Compound  System  Method  Remark  Isotropic hyperfine coupling to arsenic-75 [MHz]  ⁷⁵As dipolar hyperfine coupling A_dip (A∥ = A_iso + 2A_dip) [MHz]
GaAs  B–vacancy complex (B_Ga–V_Ga), charge 0, spin 3/2, about Cs symmetry, nucleus: As with 4 Ga at 2.45 to 2.47 Å, 7.27 Å from the atom with the most spin, mean of 2 alike  HSE  the ground state is unsure; the isotropic part lacks core polarization; in a test radical the isotropic part was over 25% off the all-electron value  11.4  5.28